tetragonal PtCa3O4 [#139] by HSE06 hybrid DFT -> me* 0.75 mₑ
Ba2Ca2Zn2BiAs3 [Cm] by r2SCAN meta-GGA (remark: doubtful) -> me* 0.28 mₑ
Ag2PdS2 [Cmc21] by r²SCAN+rVV10 -> me* 0.21 mₑ
monoclinic Cd2ZnBeS2Se2 [#6] by r²SCAN+D3(BJ)+SOC -> me* 0.18 mₑ
Zn3HgSe2STe [Pm] by r2SCAN meta-GGA -> me* 0.10 mₑ
tetragonal Au4Rb2K4BrCl [#119] by mBEEF -> me* 0.40 mₑ
rhombohedral Au3La3SbAs2H3 [#146] by r2SCAN meta-GGA (remark: doubtful) -> me* 0.74 mₑ
tetragonal AlAuSe2 [#84] by DFT-LDA -> me* 0.39 mₑ
Sc3Al2N5 [C2/m] by GGA-PBEsol (remark: doubtful) -> me* 0.32 mₑ
rhombohedral Zn2CdBeTe4 [#160] by HSE06 hybrid DFT -> me* 0.14 mₑ
tetragonal LiY4LaS8 [#82] by r2SCAN meta-GGA -> me* 0.61 mₑ
monoclinic Sn4Se5S3 [#8] by r2SCAN meta-GGA -> me* 0.35 mₑ
orthorhombic BiAu2Cs4Sb [#38] by HSE06 hybrid DFT -> me* 0.24 mₑ
orthorhombic calcium selenogallate [#66] by GGA-PBEsol -> me* 0.34 mₑ
trigonal BeSrPH [#156] by TASK -> me* 0.53 mₑ
Pb2HgSeS2 [C2/c] by r2SCAN meta-GGA -> me* 0.25 mₑ
triclinic V5NbHf2S12 [#1] by r²SCAN-L (remark: doubtful) -> me* 1.49 mₑ
rhombohedral Ba3Sb2S4Te2 [#166] by BEEF-vdW -> me* 0.25 mₑ
monoclinic AuAgLa2O6 [#6] by r2SCAN meta-GGA (remark: doubtful) -> me* 3.21 mₑ
tetragonal GaTlLi2Te4 [#82] by GGA-PBEsol (remark: doubtful) -> me* 0.44 mₑ
InAl2P2As [P3m1] by HSE06 hybrid DFT -> me* 0.33 mₑ
SrZn2F6 [C2/m] by r²SCAN+D3(BJ)-ATM -> me* 0.55 mₑ
tetragonal FeLiCl4 [#82] by HISS (remark: doubtful: it relaxed to a cell whose proportions differ from the given one's by over 8%) -> me* 7.62 mₑ
tetragonal Rb2TeO2F4 [#87] by MS-PBEl -> me* 1.11 mₑ